Calculations on CuNi2Zr [Pmmn] with r²SCAN yield an interband ε2 (3 eV) of 15 and an interband ε2 (5 eV) of 9.7.
With r2SCAN+rVV10, we obtain for TmDy2Rb3Te6 [C2/m] a volume of 36 Å³/atom.
Calculations on Ba2Ag5Ga5 [Amm2] with r²SCAN yield an elastic constant (C11) of 87.0 GPa, an elastic constant (C12) of 41.0 GPa, an elastic constant (C13) of 41.4 GPa, an elastic constant (C22) of 82.1 GPa, an elastic constant (C23) of 44.6 GPa and an elastic constant (C33) of 92.4 GPa.
With r²SCAN, we obtain for Ru4Nb5Si4 [I4/m] a reflectance (450 nm) of 54 %, a reflectance (550 nm) of 61 %, a reflectance (633 nm) of 61 % and a reflectance (650 nm) of 60 %.
With r2SCAN+rVV10, we obtain for Zn2Ba2Sb2O [P6_3/mmc] a nearest neighbours (Zn–O) of 2.02 Å, a nearest neighbours (Ba–O) of 2.64 Å, a nearest neighbours (Zn–Sb) of 2.74 Å and a nearest neighbours (Ba–Sb) of 3.49 Å.
With r²SCAN, we obtain for Al3CuIr2ZrHf2 [Amm2] a plasma frequency of 3.54 eV, a rms Fermi velocity of 5.63 ×10⁵ m/s, a resistivity times mean free path of 25.4 ×10⁻¹⁶ Ω m², a lowest plasma frequency of 1.22 eV, a highest plasma frequency of 5.87 eV and a resistivity times mean free path along best axis of 9.87 ×10⁻¹⁶ Ω m².
With r²SCAN, we obtain for InFe2La6 [Immm] a nearest neighbours (Fe–Fe) of 2.28 Å, a nearest neighbours (La–Fe) of 2.98 Å and a nearest neighbours (La–In) of 3.28 Å.
Calculations on Cs2AgCuBr4Cl2 [I4/mmm] with r2SCAN+U+rVV10 yield a quadrupole coupling size (Br) of 367 MHz, a highest NQR line (Br) of 183 MHz, a field gradient Vzz (Cl) of 16.2 ×10²¹ V/m², a field gradient's asymmetry (Cl) of 0.00, a quadrupole coupling size (Cl) of 32.1 MHz and a highest NQR line (Cl) of 16.0 MHz.